compound, symmetry, case, method, remark, work function φ [eV]
TaVN, P3m1, "(11-20) surface, 7.5 Å film", optPBE-vdW, -, 3.95
ZrTaSn2Se8, No. 10, "isolated sheet, 1-layer slab", rMS-RPBEl, doubtful, 5.31
Nb2Ru3In, No. 123, "(110) surface plane, 9.0 Å thick", r2SCAN meta-GGA, -, 4.54
Cr3Pd2, -, "film, in (110) orientation,, about 8 Å thick, with tantalum in place of the outermost chromium", GGA-PBEsol, -, 4.65
Ag9Cu, No. 12, "(110) surface plane, 11.2 Å thick", HSE06 hybrid DFT, -, 4.03
ScPt2In, -, "film, in (110) orientation,, approximately 7 Å thick", HSE12s+SOC, -, 4.37
Co2NiAl3, No. 156, "(11-20) surface plane, 4.0 Å thick", PBEsol+SOC, -, 4.27
V5Si, Cmmm, "(010) surface, 12.2 Å film", r2SCAN meta-GGA, -, 5.04
IrGa2, P-62m, "(10-10) surface, 18.4 Å film", DFT-LDA, -, 4.86
Rh2B, -, "film, in (001) orientation,, about 8 Å thick, with ruthenium in place of the outermost rhodium", optB88-vdW, -, 5.39
BaRhCu2, -, "film, in (11-20) orientation,, ~8 Å thick, indexed on the ordered crystal's axes, outermost Cu replaced by Ag", DFT-LDA, -, 3.49
ordered Hf0.75Ti0.25As, No. 156, "(11-20) surface plane, 9.3 Å thick", GGA-PBEsol, -, 4.08